Computed values

reaction SiF3-OSn(OH)3 + H3PO4 (aqueous Si–O cleavage, Sn silicate cluster model), with 3 extra explicit water molecules and 1 M etchant, via an associative route
functional: ωB97M-V/SMD//B3LYP-D4
remark: this method missed its lab check; the metal has fewer neighbors than in many solids, so may react far more easily than its film; the metal may hold too few waters; forms with a further bridge, which can be much lower, were left out
gas-phase electronic component of the free-energy barrier at 25 °C: -83.7 kJ/mol
ΔΔG‡_solv (continuum model, 25 °C): 116.9 kJ/mol
contribution of the zero-point energy change to the free energy of activation at 25 °C: -5.0 kJ/mol
thermal enthalpy component of the free energy barrier at 25 °C: -4.9 kJ/mol
contribution of the entropy of activation to ΔG‡ at 25 °C (−TΔS‡): 11.8 kJ/mol

breaking of the Si-Ge bond in a cluster model of SiGe, Si(GeH3)(OH)2-GeH3, on reaction with HF in the aqueous phase, A-type (associative) path, +1 explicit H2O, 1 M etchant
functional: ωB97M-V/SMD//B3LYP-D4
remark: this method missed its lab check; ωB97M-V's barriers for Ge and SiGe are far above those from measured etch rates
gas-phase electronic component of the free-energy barrier at 25 °C: 22.8 kJ/mol
ΔΔG‡_solv (continuum model, 25 °C): 1.4 kJ/mol
contribution of the zero-point energy change to the free energy of activation at 25 °C: 7.3 kJ/mol
thermal enthalpy component of the free energy barrier at 25 °C: -2.8 kJ/mol
contribution of the entropy of activation to ΔG‡ at 25 °C (−TΔS‡): 49.9 kJ/mol

the aqueous cleavage of the Ge-Ge bond of GeH2(GeH3)-GeH3 (a cluster model of germanium) by HF, 4 further explicit waters, etchant at 1 mol/L, direct path with no adduct
functional: ωB97M-V/SMD//B3LYP-D4
remark: this method missed its lab check; a structure keeps a stray imaginary mode; ωB97M-V's barriers for Ge and SiGe are far above those from measured etch rates
gas-phase electronic component of the free-energy barrier at 25 °C: 135.3 kJ/mol
ΔΔG‡_solv (continuum model, 25 °C): -20.6 kJ/mol
contribution of the zero-point energy change to the free energy of activation at 25 °C: -9.2 kJ/mol
thermal enthalpy component of the free energy barrier at 25 °C: 5.0 kJ/mol
contribution of the entropy of activation to ΔG‡ at 25 °C (−TΔS‡): 42.0 kJ/mol

aqueous Ge–O cleavage reaction between F⁻ and Ge(OH)3-OSiH3 (a molecular model of the oxide of SiGe), with 4 extra explicit water molecules and 1 M etchant, via an associative route
functional: ωB97M-V/SMD//B3LYP-D4
remark: this method missed its lab check
gas-phase electronic component of the free-energy barrier at 25 °C: 81.2 kJ/mol
ΔΔG‡_solv (continuum model, 25 °C): -17.8 kJ/mol
contribution of the zero-point energy change to the free energy of activation at 25 °C: -5.8 kJ/mol
thermal enthalpy component of the free energy barrier at 25 °C: -1.7 kJ/mol
contribution of the entropy of activation to ΔG‡ at 25 °C (−TΔS‡): 2.5 kJ/mol